Simulation summary

RuSi [Pm-3m, no. 221], Si-rich by 0.2 at.% / PBEsol + dilute-defect thermodynamics (remark: the same calculation in r2SCAN missed its lab check on diffusion in compounds; a lower path may exist) / apparent activation energy for interstitial-mediated diffusion at 300 °C, Ru interstitial, formation plus migration 9.61 eV / apparent activation energy for interstitial-mediated diffusion at 300 °C, Si interstitial, formation plus migration 5.83 eV